Computed values

Calculations on SiCl4 adsorbed on Si-terminated PtSi(011) (axes b < a < c) precovered with 3.8 PF3 per nm² (in-plane cell area 1.58 nm²) with r²SCAN+rVV10//rev-vdW-DF2 (remark: the same calculation in rev-vdW-DF2 missed its lab check on clean surfaces; the layer has a lower arrangement that the search missed) yield an adsorption energy, with more negative values meaning stronger binding of -0.43 eV and a change in E_ads with respect to the pristine surface (positive = less strongly bound) of 0.01 eV.

Calculations on Rh(EtCp)(chd) adsorbed on Rh(211) precovered with 11.2 H per nm² (1.78 nm² cell, chd: 1,3-cyclohexadiene) with optB88-vdW//rev-vdW-DF2 (remark: the same calculation in rev-vdW-DF2 missed its lab check on clean surfaces) yield an adsorption energy, with more negative values meaning stronger binding of -2.70 eV.

Calculations on SiMe4 adsorbed on α-cristobalite SiO2(101) with 4.9 F per nm² (undissociated, 0.61 molecules/nm²) with rev-vdW-DF2//r²SCAN+rVV10 (remark: not checked against measurements) yield an E_ad (negative values indicate attraction to the surface) of -0.30 eV.

With r²SCAN+rVV10//rev-vdW-DF2, we obtain for CH3 adsorbed on Mo(321) already carrying 6.3 Br adatoms per square nanometre (in-plane cell area 1.11 nm²) (remark: the same calculation in rev-vdW-DF2 missed its lab check on clean surfaces) an adsorption energy, with more negative values meaning stronger binding of -2.15 eV and a change in E_ads with respect to the pristine surface (positive = less strongly bound) of 0.68 eV.

Calculations on RuCl4 adsorbed on Ru/Si-terminated CsCl-type RuSi(110) precovered with 16.5 Ru per nm² (in-plane cell area 0.97 nm²) with rev-vdW-DF2 (remark: this method missed its lab check on clean surfaces; the program warned about an electronic state; an adsorbed state may be short-lived; it may split as it lands) yield an adsorption energy, with more negative values meaning stronger binding of -7.12 eV and a change in E_ads with respect to the pristine surface (positive = less strongly bound) of -2.77 eV.

Calculations on Cu(Me-amd) adsorbed on Al/Cu-terminated θ-CuAl2(101) (Me-amd: N,N'-dimethylacetamidinate) with RPBE//rev-vdW-DF2 (remark: the same calculation in rev-vdW-DF2 missed its lab check) yield an adsorption energy, with more negative values meaning stronger binding of -3.41 eV and a formation energy taking Cu(s), CH4(g), NH3(g) and H2(g) as the reference states of 4.55 eV.

With optB88-vdW//rev-vdW-DF2, we obtain for N2H4 adsorbed on the Ru(10-15) surface with 1.8 preadsorbed acetylacetonate ligands per nm² (1.69 nm² cell, acac: acetylacetonate) (remark: the same calculation in rev-vdW-DF2 missed its lab check on clean surfaces) an adsorption energy, with more negative values meaning stronger binding of -2.45 eV.

With RPBE-D3//r²SCAN+rVV10, we obtain for F2 adsorbed on Si(111), with one Cl on each top Si atom (coverage 0.87 per nm², intact) (remark: not checked against measurements; at best metastable, as a reacted form is lower in r2SCAN+rVV10) an E_ad (negative values indicate attraction to the surface) of -0.05 eV.

With RPBE-D3//r²SCAN+rVV10, we obtain for atomic N adsorbed on hydroxylated MgO(111), with 13.1 bridging OH per nm² (coverage 1.09 per nm²) (remark: not checked against measurements; at best metastable, as a reacted form is lower in r2SCAN+rVV10) an E_ad (negative values indicate attraction to the surface) of -0.15 eV and an adsorption energy per half N2 molecule consumed, free N2 as reference of 4.91 eV.

With RPBE-D3//r²SCAN+rVV10, we obtain for Cl2/hydroxylated β-Ga2O3(010) with terminal and bridging OH coverages of 5.8 and 5.8 nm⁻² respectively (undissociated, 0.73 molecules/nm²) (remark: not checked against measurements) an E_ad (negative values indicate attraction to the surface) of -0.39 eV.

With r²SCAN+rVV10//rev-vdW-DF2, we obtain for the SiH3N(CH3)2 adsorbate on the CoSi(100) slab with mixed Co–Si termination and a pre-existing adlayer of 4.3 PF3 units per nm² (in-plane cell area 1.17 nm²) (remark: the same calculation in rev-vdW-DF2 missed its lab check on clean surfaces; an adsorbed state may be short-lived; the slab's lower magnetic state isn't used) an adsorption energy, with more negative values meaning stronger binding of -1.40 eV.

With HSE06-D3//r²SCAN+rVV10, we obtain for SiMe3Cl adsorbed on bare α-Al2O3(1-102) (undissociated, 0.82 molecules/nm²) (remark: not checked against measurements; at best metastable, as a reacted form is lower in r2SCAN+rVV10) an E_ad (negative values indicate attraction to the surface) of -1.06 eV.